DFT results

At the HSE06 on r2SCAN geometries level, substitutional As on the Si site at a perfect screw dislocation in cubic Si in Fd-3m, no. 227 (Burgers vector 1/2⟨110⟩, line along ⟨110⟩, core structure: glide set, reconstructed with a double period, one defect per 15.4 Å of line) (remark: the same calculation in r2SCAN missed its lab check) shows a defect–dislocation interaction energy, attraction counted as positive, Fermi energy 0.22 eV above the valence band edge of 0.08 eV and a defect–dislocation interaction energy, attraction counted as positive, Fermi energy 0.95 eV above the valence band edge of 0.28 eV.

According to hybrid DFT (HSE06), V_P + H near the Al2O3/InP(001) interface with In termination (distance into InP from interface 1: 2.0 Å (upper cation-terminated (001) face of InP, Al2O3 overlayer)) (remark: one site in one model; its depth differs with its charge) has a net spin magnetic moment in charge state -1 of 1 Bohr magnetons, a shortest bond length of the H atom, to In, charge state -1 of 1.845 Å, an IAO partial charge on H (charge state -1) of -0.16 e and a maximum on-site spin moment from Hirshfeld partitioning, on In, charge state -1 of 0.25 Bohr magnetons.

At the r2SCAN on PBEsol geometries level, randomly distributed substitutional Hf on Ru sites in hexagonal Ru in P63/mmc, no. 194 (12.0 defects per 100 lattice sites) shows an approximate relative contribution of ruthenium to the PDOS at E_F of 94 % and an approximate relative contribution of hafnium to the PDOS at E_F of 6 %.

At the DFT (r2SCAN) level, the complex formed by S at the As position and an As vacancy defect (S_As–Vac_As) in CuAu-type In0.5Ga0.5As (In and Ga in alternate (001) planes (the real alloy is mostly random), charge 0, C1 symmetry, local vibrational mode: the only one) (remark: may lie within the host's longitudinal optical band) shows a harmonic frequency ω of 276 1/cm, a harmonic wavenumber for a supercell of 64 lattice sites with single-k-point sampling of 275 1/cm and a harmonic LVM frequency with the defect's S as S-34 instead of S-32 of 271 1/cm.

According to PBEsol with a finer k-mesh on r2SCAN+rVV10 geometries, a shorted capacitor of polar (Pca21) Hf0.5Zr0.5O2 (001) between N-ended TiN(111) electrodes (8 cation planes thick, ordered alloy, rock-salt TiN strained to fit the film, abrupt single-domain model, polarization counted from cubic fluorite, with 1/2 H added for each outermost cation at its top interface, at the bottom electrode) (remark: the same calculation in r2SCAN+rVV10 missed its lab check; an electrode reconstructed; includes any change in the interface's bonding) has a change in electron Schottky barrier height on polarization reversal (P away from minus toward the electrode) of -1.60 eV.

According to PBEsol on rescaled r2SCAN geometries, an added sulfur atom in amorphous MoN (in one cell, at the most stable site, with nearby atoms Mo 2.39, Mo 2.44, Mo 2.52, Mo 2.54, Mo 2.60, N 2.73, Mo 2.77, Mo 2.90 Å away, without zero-point energy) (remark: not checked against measurements; a most stable site has a host atom moved to another place, and a lower one may have been missed; a learned potential made the glass) has a lowest site solution energy per atom referenced to gaseous S2 in its triplet state of -1.26 eV.

At the LAK on r2SCAN geometries level, an O atom (bonded to 1 In and 2 Ga; to 1 In and 1 Ga without the defect; 3.83 Å from the defect) at interstitial H (charge -1; as a hydroxyl; nearest metals Ga at 2.6 Å, In at 2.7 Å, Ga at 2.8 Å, Ga at 2.9 Å and Ga at 3.2 Å) in amorphous ternary oxide containing indium and gallium in a mole ratio of 1 to 5 (remark: such values missed their lab check; a learned potential made the glass; metals trap two of the electrons, and in HSE06 such forms are almost never as stable as charge +1; includes a lasting rearrangement of the glass) shows a C_Q (e²qQ/h) of ¹⁷O of 5.50 MHz.

According to transition-state theory on RPBE with r2SCAN+rVV10's prefactor, an isolated Cr adatom at the B-type step (triangular microfacet) on Au(111) (remark: the same calculation in r2SCAN+rVV10 missed its lab check on barriers) has a k_terrace per path for hopping (T = 25 °C) of 6.9e+10 s⁻¹.

At the DFT (PBEsol) level, the band of the umbrella of CH3 bonded to Si (3 modes per cell) at the reacting site before the step O-SiMe3* + AlMe3 → O-AlMe2* + SiMe4 (earlier: SiMe3(NMe2) binds at O-H and loses NMe2 as HNMe2) on hydroxylated α-cristobalite SiO2(101) (single silanols, 4.9 OH/nm²) (1.6 nm² surface cell) (remark: such values missed their lab check in r2SCAN+rVV10) shows an intensity-weighted centroid of the harmonic frequencies of 1216 1/cm.

At the rev-vdW-DF2 level, the reaction Ir(MeCp)(chd)* → Ir(cyclo[C(CH2)CHCHCHCH])(chd)* + H* on Ir(111) precovered with 5.6 CO per nm² (1.61 nm² cell, chd: 1,3-cyclohexadiene) (remark: this method missed its lab check on clean surfaces' barriers; it binds differently on the clean surface) shows a difference in gas-referenced transition-state energy between the covered and clean surfaces (covered − clean) of 0.25 eV.

At the hybrid DFT (HSE06) level, a W interstitial defect (W_i) in cubic ordered ZnSe0.25S0.75 in P-43m, no. 215 (alloy with an ordered atomic arrangement) (remark: a lower state may be missing; this method missed its lab check on levels) shows a ZPL energy for hole capture by the +1 charge state of 1.80 eV, a reorganization energy for hole capture by the q = +1 defect of 0.30 eV, a mean energy of the phonons coupled to hole capture by a centre of charge +1 of 26 meV, a lower limit on the Huang–Rhys factor for hole capture by a center of charge +1 of 11.4, a classical hole capture barrier from the configuration coordinate diagram (initial charge +1) of 1.85 eV and a free-to-bound emission peak (radiative hole capture, initial q = +1) of 1.49 eV.

At the HISS + transition-state theory with r2SCAN prefactors level, the Cl-for-O substitution in amorphous Ga-Zn oxide with 2 Ga to every 1 Zn (mean of the values at the individual sites) (remark: a learned potential made the glass; not checked against measurements; a lower hop is often missed; one hop doesn't show how mobile it is) shows a log10 k_hop for Cl relocating by its lowest-barrier hop, k in s⁻¹, q = +1, 100 °C of -13.1, a log10 k_hop for Cl relocating by its lowest-barrier hop, k in s⁻¹, q = +1, 250 °C of -5.6 and a log10 k_hop for Cl relocating by its lowest-barrier hop, k in s⁻¹, q = +1, 400 °C of -1.4.

According to r2SCAN+rVV10, a 3-atom Re cluster on Rh(111) (lowest form found, unreacted with the surface) (remark: this method missed its lab check; the slab's magnetism may be an artefact) has a per-atom dissociation energy of the supported cluster into isolated adatoms of 0.90 eV, an energy cost of splitting off one atom as an isolated adatom of 1.78 eV, a formation energy per atom with respect to bulk metal of 1.87 eV and a per-atom atomisation energy of the adsorbed cluster into gas-phase atoms, leaving the clean slab of 6.09 eV.

According to DFT (r2SCAN), the complex formed by Ca at the Ga position and Mn at the Ga position (Ca_Ga–Mn_Ga) in wurtzite GaN (M_tot = 2 μ_B at q = +1, M_tot = 3 μ_B at q = 0) (remark: this method missed its lab check) has a donor level (1+/0) above E_v of 0.78 eV and a donor level (1+/0) below E_c of 1.58 eV.

At the PBEsol ΔSCF on r2SCAN+rVV10 geometries level, a Ta atom (bonded to 5 N, and to O of the surface) of intact adsorbed Ta(NMe2)5 on amorphous Al2O3 with 7.2 OH per nm² (coverage 0.45 per nm²) (remark: its lab check passed, but had no case like this; one small patch, and a learned potential made the glass; the surface is metastable, as it has a lower form; partly dissociated, with a bond stretched by over 18%; its calibration, in a metal, may not carry over; at best metastable, as a reacted form is lower; a bond of the surface opens; less sure for a transition metal in a compound) shows a Ta 4f7/2 binding energy (referenced to the vacuum level of the adsorbate-free surface, calibrated to one measured line) of 28.89 eV.

According to hybrid DFT (HSE06), Cl on C's site next to vanadium (V, which isn't a vacancy) on Si's site in 4H-SiC in P63mc (4H polytype, charge +3, spin 1/2, on the quasi-cubic site of C and the quasi-cubic site of Si, about Cs symmetry, nucleus: V with 4 C at 1.88 to 2.22 Å, 1 Cl at 2.47 Å and 3 Si at 2.57 to 2.62 Å, part of the defect and with the most spin) (remark: transition-metal guests' couplings missed their lab check; the orbital term is left out, and may be large) has an A(⁵¹V) principal value (smallest in magnitude) of -31.0 MHz, an intermediate-magnitude principal value of the ⁵¹V hyperfine tensor of -31.5 MHz, a ⁵¹V principal hyperfine parameter A_ii of greatest magnitude of -303 MHz and an isotropic hyperfine coupling of vanadium-51 due to core polarisation of -237 MHz.

According to DFT (r2SCAN), hexagonal TiB2 in P6/mmm, no. 191 (AlB2-type, (0001)[1-100] shear, other stress components relaxed) has a strain perpendicular to the slip plane at a shear strain of 21% of 5.0 %, a strain perpendicular to the slip plane at a shear strain of 24.5% of 6.6 %, a strain perpendicular to the slip plane at a shear strain of 28% of 8.3 %, a strain perpendicular to the slip plane at a shear strain of 31.5% of 10.1 % and a strain perpendicular to the slip plane at a shear strain of 35% of 12.1 %.

According to DFT (r2SCAN), a Ru self-interstitial (Ru_i) in orthorhombic Ru2Si in Pnma, no. 62 (remark: this method missed its lab check on diffusion in compounds; its lowest form is Ru on Si's site plus Si interstitial; the path runs obliquely to this direction) has a migration energy along the c axis of 1.03 eV, an E_a of diffusion along [001], formation energy included, stoichiometric material at 300 °C of 4.57 eV and a c-direction migration barrier E_m (reference: lowest metastable intermediate on the path) of 0.43 eV.

At the HSE06 (relaxed in HSE06) level, N on O's site in amorphous In-Ga-Zn oxide (In:Ga:Zn = 4:1:1) (at an O site originally bonded to In at 2.04 Å, In at 2.09 Å, In at 2.12 Å) (remark: a learned potential made the glass; not checked against measurements, and a related check on crystals missed; one site in one model) shows a U_eff of 0.11 eV.

At the r2SCAN on HSE06 geometries level, the complex formed by N at the O position and Sc at the Zr position (N_O–Sc_Zr) in monoclinic ZrO2 (charge +1, spin 1/2, on the O site with 3 Zr at a mean 2.09 Å, about C1 symmetry, nucleus: O with 1 N at 1.38 Å, 1 Sc at 2.27 Å and 2 Zr at 2.28 Å, 1.38 Å from the atom with the most spin) (remark: in a test radical the isotropic part was over 25% off the all-electron value) shows an isotropic ¹⁷O hyperfine constant A_iso of -23.3 MHz and a ¹⁷O dipolar hyperfine coupling T (A∥ = a_iso + 2T) of -21.4 MHz.

At the B3LYP-D4/C-PCM level, the second transition state in the aqueous oxidation of the Ge-Si bond of GeH(SiH3)2-SiH3 (a cluster model of SiGe) by H2O2 with HF (3 further explicit waters, etchant at 1 mol/L, its parts already together, multistep oxidation; at this point: Ge-O forms, Ge-Si breaks, O-O breaks and 2 H transfers) shows a Ge-Si bond distance (bond to the leaving group) of 2.511 Å, a magnitude of the imaginary frequency ν‡ of 517 1/cm, a length of the partially formed Ge-O bond of 2.655 Å and an angle of the bond being formed to the leaving-group bond of 41 deg.

According to rev-vdW-DF2//r2SCAN+rVV10, the etch step *TiI2 + *I → TiI3(g) (the Ti is an adatom, and takes I from the terrace) on Ti(0001) with its terrace covered by 3.4 I per nm² (1.19 nm² supercell) (remark: not checked against measurements; its electronic state is in doubt; r2SCAN+rVV10's magnetism here may be an artefact; the product is barely a minimum; the saddle may be that of another motion) has an energy barrier of the back reaction from the adsorbed products of 0.01 eV.

At the ωB97X-D3(BJ) level, the gas-phase abstraction Ru(cymene)(tmm) + CH3 → Ru(cyclo[C(CH(CH2)(CH3))CHCHC(CH3)CHCH])(tmm) + CH4 (cymene: p-cymene, tmm: trimethylenemethane) shows a reaction entropy ΔS_r (298 K, 1 bar) of -1.5 J/(mol K) and a ΔZPVE from reactants to products of 0.3 kJ/mol.

According to rev-vdW-DF2, Ge substituting for one Ti atom at a depth of 0.8 Å in Si/Ti-terminated TiSi(210) (lattice constants b < c < a) (remark: this method missed its lab check on pure metals) has a substitutional formation energy E_form (Ge supplied by solid germanium, Ti removed to solid titanium) of 2.69 eV and an impurity segregation energy, E(this site) − E(same site type 5.1 Å deep) of -1.38 eV.

At the r2SCAN on HSE06 geometries level, As on Ga's site in zinc-blende GaP in F-43m (charge -1, spin 1/2, about C3v symmetry, nucleus: P with 4 Ga at 2.36 to 2.37 Å, 3.68 Å from the atom with the most spin, mean of 3 alike) (remark: the isotropic part lacks core polarization) shows an isotropic component of the phosphorus-31 hyperfine tensor of 26.8 MHz and a dipolar ³¹P hyperfine coupling T (A∥ = A_iso + 2T) of 1.66 MHz.

At the r2SCAN-D4/SMD//B3LYP-D4 level, the aqueous cleavage of the Al-O bond of Al(OH)F(H2O)-OAl(OH)2(H2O) (a cluster model of Al2O3) by HF (3 further explicit waters, etchant at 1 mol/L, a path on which the metal first binds the new group) (remark: this method missed its lab check; includes the metal's uptake of water; the metal may hold too few waters; forms with a further bridge, which can be much lower, were left out) shows a relative Gibbs energy of TS1 (Al-F formation, 25 °C, separated reactants taken as zero) of -13.6 kJ/mol.

According to hybrid DFT (HSE06), Fe_Pd in free-standing monolayer penta-PdSe2 has a favored charge state with the Fermi energy at the gap centre of 0.00 e, a most positive thermodynamically stable charge of 1 e and a smallest stable q (signed) of 0.00 e.

At the PBEsol + Landauer transport level, Ta substituting for Ni at the Σ9 (221)[1-10] symmetric tilt grain boundary in CsCl-type NiAl (4.06 solute atoms per nm²) (remark: the same calculation in r2SCAN missed its lab check on pure metals' clean boundaries; a lower structure may exist; may not be converged) shows a segregation-induced change in GB specific resistance of 0.080 fΩ m², a resistance–area product (RA) of 1.14 fΩ m², an electron reflection coefficient R (mean) of 54.9 % and a Landauer conductance per unit cross-sectional area of 0.4797 ×10¹⁵ S/m².

At the RPBE//r2SCAN+rVV10 level, the reaction AsH* → As* + H* (decomposition of an adsorbed fragment; the group's H moves to a surface Ge atom that is two bonds from its site) bridging the two atoms of one dimer (Ge and Ge) on otherwise clean germanium (001)-(2×1) surface (2.56 nm² supercell) (remark: r2SCAN+rVV10 missed its lab check on barriers) shows a forward reaction barrier, E_a,fwd of 1.07 eV and a ΔE‡_rev of 0.59 eV.

According to DD-r2SCAN, the complex formed by an O vacancy defect and a H interstitial defect (Vac_O–H_i) in baddeleyite-type HfO2 (on O bonded to 3 Hf at 2.08 Å on average, magnetization 1 μB per cell at charge 0 and 0 μB per cell at charge -1, not the lowest-energy form at charge -1) (remark: one charge is never the lowest (negative U)) has an acceptor level (0/1-) above E_v of 5.73 eV and an acceptor level (0/1-) below E_c of 0.85 eV.

At the PBEsol on r2SCAN+rVV10 geometries level, a substrate-free Hf0.5Zr0.5O2 film 8 cation layers thick, cut parallel to the (100) plane of the tetragonal P42/nmc crystal (3.6 x 3.6 x 5.2 Å reference cell for hkl, interleaved Hf and Zr planes, top and bottom surfaces each with 1 HF adsorbed per 37 Å² cell) (remark: not checked against measurements; the bare film is only metastable; it may have no barrier to the lower form; only metastable) shows a mean HF uptake energy per molecule, relative to the adsorbate-free film (negative if downhill) of -2.643 eV.

According to ωB97M-V//ωB97X-D3(BJ), the entrance-channel complex of the gas-phase Ta(CH3)3Cl2 + PH3 → Ta(CH3)2(PH2)Cl2 + CH4 protolysis (singlet spin state) (remark: not checked against measurements) has an enthalpy at 298 K with respect to the infinitely separated reactants of -5.2 kJ/mol.